CoAu3 (P-6m2) / r²SCAN / density 16.57 g/cm³ / cohesive energy 3.60 eV/atom / states at Fermi level 0.432 per eV per atom
Y2AlTeSeBr3Cl2 (P-1) / r²SCAN / shear modulus 5 GPa / Young's modulus 13 GPa
Li4SnC4 (P-3m1) / r²SCAN / net moment 0.0 μB per atom
CdSnO3 (cadmium metastannate) (Pnma), temperature: 300, bands: hse06, carriers: electrons, doping: 19 / phonons at Γ and the response to a field (r²SCAN) / static permittivity, as AMSET was given it 25.5 / polar phonon's effective energy 46 meV